{"formula": "the aqueous cleavage of the Si-N bond of Si(OH)2-NH in the ring Si(OH)2NH(SiH2NH) (a cluster model of silicon nitride) by F⁻", "case": "3 further explicit waters, etchant at 1 mol/L, associative path", "xc": "r2SCAN-D4/SMD//B3LYP-D4", "remark": "this method missed its lab check; ωB97M-V's Si-N barriers are far below those from measured etch rates", "free energy of activation ΔG_act (25 °C, max. rise from reactants or any prior minimum) [kJ mol⁻¹]": 29.9, "common logarithm of the transition-state theory (TST) rate per bond per second in 1 molar etchant at 25 °C": 7.6}
{"formula": "reaction GeH(OH)2-GeH3 + OH⁻ (Ge-Ge cleavage, aqueous, Ge cluster model)", "case": "3 further explicit waters, etchant at 1 mol/L, associative path", "xc": "LC-ωPBE-D3(BJ)/SMD//B3LYP-D4", "remark": "this method missed its lab check; ωB97M-V's barriers for Ge and SiGe are far above those from measured etch rates", "free energy of activation ΔG_act (25 °C, max. rise from reactants or any prior minimum) [kJ mol⁻¹]": 86.5, "common logarithm of the transition-state theory (TST) rate per bond per second in 1 molar etchant at 25 °C": -2.4}
{"formula": "Ga–N bond cleavage by aqueous HF in [Ga(OH)3–NH2]⁻ (a cluster model of GaN in alkaline solution)", "case": "3 further explicit waters, etchant at 1 mol/L, a path on which the metal first binds the new group", "xc": "r2SCAN-D4/SMD//B3LYP-D4", "remark": "this method missed its lab check; the metal has fewer neighbors than in many solids, so may react far more easily than its film; the metal may hold too few waters; ωB97M-V's barriers on metals are below measured ones", "free energy of activation ΔG_act (25 °C, max. rise from reactants or any prior minimum) [kJ mol⁻¹]": 22.2, "common logarithm of the transition-state theory (TST) rate per bond per second in 1 molar etchant at 25 °C": 8.9}
{"formula": "the aqueous oxidation of the Ge-Si bond of GeH(SiH3)2-SiH3 (a cluster model of SiGe) by H2O2", "case": "3 further explicit waters, etchant at 1 mol/L, one-step oxidation", "xc": "PBE0-D3(BJ)/SMD//B3LYP-D4", "remark": "this method missed its lab check; ωB97M-V's barriers for Ge and SiGe are far above those from measured etch rates", "free energy of activation ΔG_act (25 °C, max. rise from reactants or any prior minimum) [kJ mol⁻¹]": 115.2, "common logarithm of the transition-state theory (TST) rate per bond per second in 1 molar etchant at 25 °C": -7.4}
{"formula": "OH⁻-mediated Si–O bond scission in the SiO2 model cluster Si(OH)3-OSi(OH)3 in water", "case": "6 further explicit waters, etchant at 1 mol/L, associative path", "xc": "r2SCAN-D4/SMD//B3LYP-D4", "remark": "this method missed its lab check", "free energy of activation ΔG_act (25 °C, max. rise from reactants or any prior minimum) [kJ mol⁻¹]": 63.1, "common logarithm of the transition-state theory (TST) rate per bond per second in 1 molar etchant at 25 °C": 1.7}
{"formula": "HF2⁻-mediated Si–O bond scission in the SiO2 model cluster Si(OH)3-OSi(OH)3 in water", "case": "3 further explicit waters, etchant at 1 mol/L, associative path", "xc": "PBE0-D3(BJ)/SMD//B3LYP-D4", "remark": "this method missed its lab check", "free energy of activation ΔG_act (25 °C, max. rise from reactants or any prior minimum) [kJ mol⁻¹]": 51.3, "common logarithm of the transition-state theory (TST) rate per bond per second in 1 molar etchant at 25 °C": 3.8}
{"formula": "HF2⁻-mediated V–O bond scission in the V2O5 model cluster VO(OH)2-OVO(OH)2 in water", "case": "3 further explicit waters, etchant at 1 mol/L, an alternative to the lowest path found, a path on which the metal first binds the new group", "xc": "r2SCAN-D4/SMD//B3LYP-D4", "remark": "this method missed its lab check; the metal has fewer neighbors than in many solids, so may react far more easily than its film; the metal may hold too few waters; ωB97M-V's barriers on metals are below measured ones; forms with a further bridge, which can be much lower, were left out", "free energy of activation ΔG_act (25 °C, max. rise from reactants or any prior minimum) [kJ mol⁻¹]": 30.1}
{"formula": "hydrolytic cleavage of the Si-Si bond of SiH2(OH)-Si(OH)3 in liquid water (cluster model for Si)", "case": "3 further explicit waters, in pure water, associative path", "xc": "DLPNO-CCSD(T)/CBS//B3LYP-D4 plus ωB97M-V/SMD solvation", "remark": "this method missed its lab check", "free energy of activation ΔG_act (25 °C, max. rise from reactants or any prior minimum) [kJ mol⁻¹]": 130.1, "common logarithm of the transition-state theory (TST) rate per bond per second in pure water at 25 °C": -10.0}
{"formula": "the aqueous cleavage of the Ge-O bond of Ge(OH)3-OSiH3 (a cluster model of SiGe's oxide) by HBr", "case": "3 further explicit waters, etchant at 1 mol/L, its parts already together, associative path", "xc": "PBE0-D3(BJ)/SMD//B3LYP-D4", "remark": "this method missed its lab check", "free energy of activation ΔG_act (25 °C, max. rise from reactants or any prior minimum) [kJ mol⁻¹]": 47.7, "lg(k/s⁻¹) per bond from Eyring theory at 25 °C and c(preassociated etchant) = 1 mol/L": 4.4}
{"formula": "B–N hydrolysis (cluster: B(OH)2-NHSiH3, model for: SiBN, reagent and solvent: water)", "case": "3 further explicit waters, in pure water, associative path", "xc": "ωB97M-V/C-PCM//B3LYP-D4", "remark": "this method missed its lab check", "free energy of activation ΔG_act (25 °C, max. rise from reactants or any prior minimum) [kJ mol⁻¹]": 90.6, "common logarithm of the transition-state theory (TST) rate per bond per second in pure water at 25 °C": -3.1}
{"formula": "aqueous cleavage of the Si-O bond of Si(SiH3)3-OH (a cluster model of silicon) by F⁻", "case": "3 further explicit waters, etchant at 1 mol/L, associative path", "xc": "LC-ωPBE-D3(BJ)/SMD//B3LYP-D4", "remark": "this method missed its lab check", "free energy of activation ΔG_act (25 °C, max. rise from reactants or any prior minimum) [kJ mol⁻¹]": 87.4, "common logarithm of the transition-state theory (TST) rate per bond per second in 1 molar etchant at 25 °C": -2.5}
{"formula": "HF-mediated Si–N bond breaking with H3O⁺ participation in the Si(NH2)2(OH)-NH2 cluster model of SiN_x in aqueous media", "case": "3 further explicit waters, etchant at 1 mol/L, its parts already together, an alternative to the lowest path found, associative path", "xc": "PBE0-D3(BJ)/SMD//B3LYP-D4", "remark": "this method missed its lab check; ωB97M-V's Si-N barriers are far below those from measured etch rates", "free energy of activation ΔG_act (25 °C, max. rise from reactants or any prior minimum) [kJ mol⁻¹]": 63.7}
{"formula": "Si-H bond cleavage in Si(SiH3)3-H (Si cluster model) by aqueous H3PO4", "case": "3 further explicit waters, etchant at 1 mol/L, direct path with no adduct", "xc": "LC-ωPBE-D3(BJ)/SMD//B3LYP-D4", "remark": "this method missed its lab check", "free energy of activation ΔG_act (25 °C, max. rise from reactants or any prior minimum) [kJ mol⁻¹]": 115.0, "common logarithm of the transition-state theory (TST) rate per bond per second in 1 molar etchant at 25 °C": -7.4}
{"formula": "the aqueous cleavage of the Si-O bond of Si(NH2)3-OSiH3 (a cluster model of silicon oxynitride) by OH⁻", "case": "3 further explicit waters, etchant at 1 mol/L, associative path", "xc": "DLPNO-CCSD(T)/CBS//B3LYP-D4 plus ωB97M-V/SMD solvation", "remark": "this method missed its lab check", "free energy of activation ΔG_act (25 °C, max. rise from reactants or any prior minimum) [kJ mol⁻¹]": 72.2, "common logarithm of the transition-state theory (TST) rate per bond per second in 1 molar etchant at 25 °C": 0.2}
{"formula": "Ge–Si hydrolysis (cluster: GeH(SiH3)(OH)-SiH3, model for: SiGe, reagent and solvent: water)", "case": "3 further explicit waters, in pure water, direct path with no adduct", "xc": "ωB97M-V/C-PCM//B3LYP-D4", "remark": "this method missed its lab check; ωB97M-V's barriers for Ge and SiGe are far above those from measured etch rates", "free energy of activation ΔG_act (25 °C, max. rise from reactants or any prior minimum) [kJ mol⁻¹]": 174.6, "common logarithm of the transition-state theory (TST) rate per bond per second in pure water at 25 °C": -17.8}
{"formula": "Si-N bond breaking by acid hydrolysis (H3O⁺ in water, Si3N4 cluster model Si(NH2)3-NHSi(NH2)3)", "case": "3 further explicit waters, etchant at 1 mol/L, associative path", "xc": "ωB97M-V/SMD//B3LYP-D4", "remark": "this method missed its lab check; probably overstates the barrier, as another protonated group would leave first; another path, with a much lower barrier, may be taken instead; ωB97M-V's Si-N barriers are far below those from measured etch rates", "free energy of activation ΔG_act (25 °C, max. rise from reactants or any prior minimum) [kJ mol⁻¹]": 59.9, "common logarithm of the transition-state theory (TST) rate per bond per second in 1 molar etchant at 25 °C": 2.3}
{"formula": "aqueous cleavage of the Si-O bond of SiF2-O in the ring SiF2O(SiH2O)4 (a cluster model of SiO2) by OH⁻", "case": "3 further explicit waters, etchant at 1 mol/L, associative path", "xc": "LC-ωPBE-D3(BJ)/SMD//B3LYP-D4", "remark": "this method missed its lab check", "free energy of activation ΔG_act (25 °C, max. rise from reactants or any prior minimum) [kJ mol⁻¹]": 65.4, "common logarithm of the transition-state theory (TST) rate per bond per second in 1 molar etchant at 25 °C": 1.3}
{"formula": "Ge–N bond-breaking step in wet etching of surface-oxidized germanium nitride by aqueous H2O2 (Ge(OH)3-NH2 cluster, no O–O scission)", "case": "3 further explicit waters, etchant at 1 mol/L, associative path", "xc": "ωB97M-V/C-PCM//B3LYP-D4", "remark": "this method missed its lab check", "free energy of activation ΔG_act (25 °C, max. rise from reactants or any prior minimum) [kJ mol⁻¹]": 54.2, "common logarithm of the transition-state theory (TST) rate per bond per second in 1 molar etchant at 25 °C": 3.3}
{"formula": "NH2O⁻-mediated Si–Ge bond scission in the SiGe model cluster SiH2(GeH3)-GeH3 in water", "case": "3 further explicit waters, etchant at 1 mol/L, associative path", "xc": "PBE0-D3(BJ)/SMD//B3LYP-D4", "remark": "this method missed its lab check; ωB97M-V's barriers for Ge and SiGe are far above those from measured etch rates", "free energy of activation ΔG_act (25 °C, max. rise from reactants or any prior minimum) [kJ mol⁻¹]": 62.1, "common logarithm of the transition-state theory (TST) rate per bond per second in 1 molar etchant at 25 °C": 1.9}
{"formula": "aqueous oxidation of the Si-H bond of Si-H at a corner of a ten-atom cage cut from silicon and capped with H, as on a (111) face (a cluster model of silicon) by HO2⁻", "case": "3 further explicit waters, etchant at 1 mol/L, multistep oxidation", "xc": "ωB97M-V/SMD//B3LYP-D4", "remark": "this method missed its lab check; probably too high, as this functional overestimates saddles with a long O-O bond", "free energy of activation ΔG_act (25 °C, max. rise from reactants or any prior minimum) [kJ mol⁻¹]": 86.9, "common logarithm of the transition-state theory (TST) rate per bond per second in 1 molar etchant at 25 °C": -2.4, "common logarithm of the per-bond second-order rate constant k2 in L mol⁻¹ s⁻¹ (Eyring theory, 25 °C, infinite dilution)": -2.4}
{"formula": "Si-N bond breaking by acid hydrolysis (H3O⁺ in water, Si3N4 cluster model Si(NH2)2F-N(SiH3)2)", "case": "3 further explicit waters, etchant at 1 mol/L, associative path", "xc": "LC-ωPBE-D3(BJ)/SMD//B3LYP-D4", "remark": "this method missed its lab check; probably overstates the barrier, as another protonated group would leave first; ωB97M-V's Si-N barriers are far below those from measured etch rates", "free energy of activation ΔG_act (25 °C, max. rise from reactants or any prior minimum) [kJ mol⁻¹]": 42.6, "common logarithm of the transition-state theory (TST) rate per bond per second in 1 molar etchant at 25 °C": 5.3}
{"formula": "H3PO4-mediated Ge–Si bond scission in the SiGe model cluster Ge(SiH3)(OH)2-SiH3 in water", "case": "3 further explicit waters, etchant at 1 mol/L, direct path with no adduct", "xc": "PBE0-D3(BJ)/SMD//B3LYP-D4", "remark": "this method missed its lab check; ωB97M-V's barriers for Ge and SiGe are far above those from measured etch rates", "free energy of activation ΔG_act (25 °C, max. rise from reactants or any prior minimum) [kJ mol⁻¹]": 149.5, "common logarithm of the transition-state theory (TST) rate per bond per second in 1 molar etchant at 25 °C": -13.4}
{"formula": "Si–Cl cleavage of SiCl(OH)2-Cl by F⁻ (in water)", "case": "3 further explicit waters, etchant at 1 mol/L, associative path", "xc": "ωB97M-V/SMD//B3LYP-D4", "remark": "this method missed its lab check", "free energy of activation ΔG_act (25 °C, max. rise from reactants or any prior minimum) [kJ mol⁻¹]": 28.3, "common logarithm of the transition-state theory (TST) rate per bond per second in 1 molar etchant at 25 °C": 7.8, "common logarithm of the per-bond second-order rate constant k2 in L mol⁻¹ s⁻¹ (Eyring theory, 25 °C, infinite dilution)": 7.8}
{"formula": "the aqueous cleavage of the B-O bond of B(OH)2-OSi(OH)3 (a cluster model of borosilicate glass) by water (helped by F⁻)", "case": "3 further explicit waters, etchant at 1 mol/L, associative path", "xc": "r2SCAN-D4/SMD//B3LYP-D4", "remark": "this method missed its lab check", "free energy of activation ΔG_act (25 °C, max. rise from reactants or any prior minimum) [kJ mol⁻¹]": 35.9, "common logarithm of the transition-state theory (TST) rate per bond per second in 1 molar etchant at 25 °C": 6.5}